DFT results

We ran r2SCAN+rVV10 on a vacuum-separated HfO2 (111) slab containing 5 cation planes and constructed from the non-centrosymmetric orthorhombic structure (space group Pca2_1) (top and bottom surfaces each with 3 adsorbed NH3 per 45 Å² cell, polar direction c) (remark: not checked against measurements) and found that its bulk energy difference ΔE, parent phase minus monoclinic (P21/c) phase is 44.8 meV per cation.
When a free-standing (112) film of 8 cation layers cut from tetragonal (P42/nmc) ZrO2 (indexed on a 3.6 × 3.6 × 5.2 Å cell, with 1 NH3 taken up on each face per 37 Å² cell) is calculated with PBEsol on r2SCAN+rVV10 geometries (remark: not checked against measurements), the bulk energy difference ΔE, parent phase minus monoclinic (P21/c) phase is 78.7 meV per cation.
When a vacuum-separated Hf0.5Zr0.5O2 (110) slab containing 3 cation planes and constructed from the non-centrosymmetric orthorhombic structure (space group Pca2_1) (spontaneous polarization along c, Hf/Zr/Hf/Zr plane sequence, bare slab) is calculated with PBEsol on r2SCAN+rVV10 geometries (remark: not checked against measurements), the bulk energy difference ΔE, parent phase minus monoclinic (P21/c) phase is 55.8 meV per cation.